Computed values

Crystal	Space group	System	experimental value	Functional	VBM depth below vacuum [eV]
Cs1 Pt1 Rb1	P63/mmc	(0001)-oriented surface	-	r2SCAN+rVV10	2.32
Cu3 Ga1 Mg1 O6 Sn1	C2	(100)-oriented surface	-	r2SCAN	4.80
Ag2 Mg1 O4 Sn1	C2/c	(001)-oriented surface	-	r2SCAN+rVV10	5.46
Na2MoO4	R-3	(21-31) surface	-	r2SCAN	6.54
Cu1 In2 Na3 S8 Sc2	P2/m	(205)-oriented surface	-	r2SCAN+rVV10	4.81
Ca1 H6 N2 O6 P2	P21/c	(10-1)-oriented surface	-	r2SCAN+rVV10	5.89
Ba1 O1	P63/mmc	(0001)-oriented surface	Ba1 O1 (Fm-3m): ionisation energy = 5 eV (photoemission threshold)	r2SCAN	3.13
orthorhombic perovskite ScVO3	-	(121)-oriented surface	-	r2SCAN	4.29